At the r2SCAN fit to orders level, tetragonal CrThN3 (P4mm, tetragonal) (transition: Néel) shows a Weiss temperature θ from a fit to spin-configuration energies of -208 K, a width of the magnon spectrum from mapping the energies of magnetic orders onto a spin model of 177 meV and a magnon velocity v_m by energy-mapping analysis of 55.9 km s⁻¹.